Computed values

2Ha-tantalum(IV) selenide, point defect Au_Ta, site fraction 1/8 by r²SCAN (remark: doubtful: it includes the strain energy of another functional's geometry) -> substitution energy E_sub 3.15 eV
two-layer pseudowollastonite (monocalcium silicate), point defect Au_Si (site 2 of 2), site fraction 1/6 by HSE06 -> substitution energy E_sub 12.30 eV
monoclinic Hg6MgTe7 (space group Cm), point defect As_Te (site 7 of 7), site fraction 1/21 by vdW-DF-cx (remark: doubtful: it includes the strain energy of another functional's geometry) -> substitution energy E_sub 0.86 eV
Hf3Ti2N5 (space group I4/mmm), Pb substituting for Hf (site 2 of 2), 1 in 15 by GAM (remark: doubtful: it includes the strain energy of another functional's geometry) -> substitution energy E_sub 7.09 eV
tetragonal AgS4Zr2 (space group I41/amd), point defect Sc_Zr, site fraction 1/8 by AM05 -> substitution energy E_sub -0.80 eV
rhombohedral AgPd2Y4 (space group R-3m), point defect Cd_Pd, site fraction 1/8 by HSE06 -> substitution energy E_sub 1.38 eV
trigonal PtSc6Sn2 (space group P31m), point defect Cd_Sn, site fraction 1/12 by HSE06 -> substitution energy E_sub 1.26 eV
orthorhombic AlIr5 (space group Cmmm), point defect Pt_Ir (site 1 of 3), site fraction 1/30 by HSE06 -> substitution energy E_sub -0.24 eV
hexagonal thallium monobromide (TlBr) (space group P63/mmc), point defect Hg_Tl, site fraction 1/18 by MACE-MPA-0 (machine-learned potential) -> substitution energy E_sub 1.36 eV
orthorhombic AgAlSe4Sn (space group Imma), point defect Hg_Al, site fraction 1/4 by TPSS (remark: doubtful: it includes the strain energy of another functional's geometry) -> substitution energy E_sub 2.61 eV
tetragonal dimanganese boride (Mn2B) (space group I4/mcm), point defect Mo_Mn, site fraction 1/16 by LDA (remark: doubtful: it includes the strain energy of another functional's geometry) -> substitution energy E_sub 0.94 eV
B2 RuAl (space group Pm-3m), Sb substituting for Ru, 1 in 16 by optB88-vdW (remark: doubtful: it includes the strain energy of another functional's geometry) -> substitution energy E_sub 2.03 eV
Zn2SiO4 (space group I-42d), Cd substituting for Si, 1 in 4 by PET-OMat-S+D3(BJ) (machine-learned potential) -> substitution energy E_sub 9.76 eV
half-Heusler RuSbZr, point defect Pb_Sb, site fraction 1/8 by AM05 (remark: doubtful: it includes the strain energy of another functional's geometry) -> substitution energy E_sub 1.65 eV
beta′-Mg9Si5, point defect Li_Si (site 2 of 3), site fraction 1/10 by SevenNet-l3i5 (machine-learned potential) -> substitution energy E_sub 0.26 eV
AgP2S6V, point defect Zn_P in a sheet, site fraction 1/4 by r²SCAN (remark: not the ground state; doubtful: the reference from which the result counts may be unsound) -> substitution energy E_sub 1.37 eV
ZrSiO4 (space group I41/amd), Cd substituting for Zr, 1 in 6 by HSE06 (remark: doubtful: it includes the strain energy of another functional's geometry) -> substitution energy E_sub 13.79 eV
beta1-trinickel silicide, point defect Au_Si, site fraction 1/8 by MACE-MPA-0 (machine-learned potential) -> substitution energy E_sub 2.36 eV
In4GaP3Sb2 (space group F222), Sn substituting for Sb, 1 in 6 by PET-OMat-S (machine-learned potential) -> substitution energy E_sub 0.52 eV
cubic yttrium hexaboride (YB6) (space group Pm-3m), point defect Re_Y, site fraction 1/8 by optB88-vdW (remark: doubtful: it includes the strain energy of another functional's geometry) -> substitution energy E_sub 6.25 eV
monoclinic Pd2PtRu3Si3 (space group Pm), point defect Pb_Pt, site fraction 1/4 by HSE06 (remark: doubtful: it includes the strain energy of another functional's geometry) -> substitution energy E_sub 3.41 eV
trigonal In3Pd2 (space group P-3m1), point defect As_In (6-fold site), site fraction 1/18 by r²SCAN -> substitution energy E_sub 1.07 eV
Sc2Pd2Ag (space group P4/mbm), Zn substituting for Pd, 1 in 12 by rMS-RPBEl (remark: doubtful: it includes the strain energy of another functional's geometry) -> substitution energy E_sub 1.01 eV
Ti5Si3 (space group P63/mcm), Sb substituting for Si, 1 in 18 by HSE06 -> substitution energy E_sub 0.90 eV